orthorhombic Cs2GeF2Br2Cl2 [Fmmm] was studied in HSE06, where its volume equals 32 A^3/atom.
monoclinic Mg2Pd2Ga3 [C2/m] was studied in MACE-MPA-0 (machine-learned potential), where its volume equals 17 A^3/atom.
V6CrRu5 [Immm] was studied in vdW-DF3-opt2, where its volume equals 13 A^3/atom.
Within PET-OMat-S (machine-learned potential), Ti3Pd3Ge2Si [P-62m] is found to have a volume of 16 A^3/atom.
Within SevenNet-0 (machine-learned potential), tetragonal AcZn2VN4 [I-42m] is found to have a volume of 13 A^3/atom.
Within r2SCAN+D4, orthorhombic In4GaAsSb4 [Imm2] is found to have a volume of 32 A^3/atom.
Within PBEsol, Rb2NbO3F [I4mm] is found to have a volume of 16 A^3/atom.
Within r2SCAN+SOC, La2IrAg [R-3m] is found to have a volume of 29 A^3/atom.
Within PBEsol, monoclinic Sc8Ag3AuHg2Al2 [Cm] is found to have a volume of 20 A^3/atom.
tetragonal CsNa2CuS2 [I4/mmm] was studied in SevenNet-0 (machine-learned potential), where its volume equals 28 A^3/atom.
hexagonal LiBa2CuP2 [P-6m2] was studied in PBEsol, where its volume equals 23 A^3/atom.
monoclinic CsK3Sc2In2O8 [C2/m] was studied in PBEsol, where its volume equals 15 A^3/atom.
Nb3ON2 [P4/mmm] was studied in r²SCAN, where its volume equals 13 A^3/atom.
Within HSE06, monoclinic In4SeS [Pm] is found to have a volume of 26 A^3/atom.
Within LDA, monoclinic Ba2Ag2Cu2SeS3 [Cm] is found to have a volume of 21 A^3/atom.
Within MACE-MPA-0+D3(BJ) (machine-learned potential), rhombohedral Bi2S2Se [R-3m] is found to have a volume of 27 A^3/atom.
trigonal SrMg2Sb2O8 [P-3] was studied in PBEsol, where its volume equals 17 A^3/atom.
rhombohedral Ge4S6SeTe [R3m] was studied in PET-OMat-S (machine-learned potential), where its volume equals 22 A^3/atom.
Within PBEsol+U, LaCrCl6 [Fm-3m] is found to have a volume of 32 A^3/atom.
Within OFR2, Sc6N5 [C2/m] is found to have a volume of 12 A^3/atom.
Within vdW-DF, rhombohedral Tl2InTiCl6 [R-3] is found to have a volume of 31 A^3/atom.
Within PBEsol, MnRh3Ga2 [P2/m] is found to have a volume of 13 A^3/atom.
MnPd4Al5 [P4/mmm] was studied in r²SCAN (remark: doubtful), where its volume equals 14 A^3/atom.
Within HSE06, triclinic ZnCdMnNbO6 [P1] is found to have a volume of 11 A^3/atom.